Computed values

When HfNb2TiO8 (Imm2, no. 44) is calculated with r²SCAN, the mean density of states in a window of roughly ±0.4 eV centred on EF is 0.570 states/eV per atom.
When neutral oxygen at an interstitial site in AgNiTe2 (R-3m, no. 166) (28-atom cell) is calculated with r²SCAN, the mean density of states in a window of roughly ±0.4 eV centred on EF is 0.511 states/eV per atom.
When Zr2IrPtCu2Al2 (P-4m2) is calculated with optB86b-vdW, the mean density of states in a window of roughly ±0.4 eV centred on EF is 0.499 states/eV per atom.
When a manganese dopant on a gold site in Co3AuN (Pm-3m, no. 221) (1 in 8) is calculated with GGA-PBEsol, the mean density of states in a window of roughly ±0.4 eV centred on EF is 1.051 states/eV per atom, the spin polarization near the Fermi level is -59.75 %, the net spin magnetic moment per cell is 36.37 μB and the largest local magnetic moment (spin contribution) is 3.520 μB.
When a chlorine dopant on a sulfur site in Sc2S (P63mc, no. 186) (1 in 8) is calculated with HSE (remark: doubtful: the average over energy may be far from the value at the Fermi level itself, and can even change the other way), the mean density of states in a window of roughly ±0.4 eV centred on EF is 0.719 states/eV per atom.
We ran r²SCAN on an aluminum dopant on a silicon site (next to 1 Ir, 4 Ni and 4 Pd) in IrPdNi2Si2 (P4mm, no. 99) (1 in 8) and found that its mean density of states in a window of roughly ±0.4 eV centred on EF is 0.430 states/eV per atom.
When Co5Al3Ga3 (Imm2, no. 44) is calculated with LDA, the mean density of states in a window of roughly ±0.4 eV centred on EF is 0.502 states/eV per atom.
We ran HSE on a nickel dopant on an iron site in ScCoFeGe2 (I-4m2, no. 119) (1 in 5) and found that its mean density of states in a window of roughly ±0.4 eV centred on EF is 0.309 states/eV per atom.